DFT results

Q: What does DFT-PBEsol give for Ag2Te3 (space group Fdd2)?
A: The mean atomic volume is 28.8 Å3/atom.

Q: What does DFT-r2SCAN give for NbW2MoSe8 (space group P3m1) (remark: doubtful: it includes the strain energy of another functional's geometry)?
A: The ΔH_f is -0.72 eV per atom.

Q: What does rVV10 give for HfNbTe4 (space group P-3m1)?
A: The D(E) averaged from about 0.4 eV below to about 0.4 eV above E_F is 0.496 states/eV per atom.

Q: What does DFT-r2SCAN give for In5N2As2Sb (space group Cm)?
A: The mean atomic volume is 23.4 Å3/atom.

Task: estimate the WC result for tetragonal Br5 Cl1 Cs2 Zr1 (space group I4mm, no. 107).
Answer: calculated E_g (direct) 2.808 eV

Task: estimate the r²SCAN+D3(BJ) result for V2S5 (space group Pmmn).
Answer: median optical transition energy E_med 2.576 eV

Task: estimate the DFT-r2SCAN result for rhombohedral F6 Mo1 Ni1 (space group R-3, no. 148).
Answer: mean atomic volume 12.6 Å3/atom

Q: What does r²SCAN+rVV10 give for orthorhombic Se4 Sn1 Zr1 (space group Imm2, no. 44)?
A: The calculated E_g (direct) is 0.948 eV.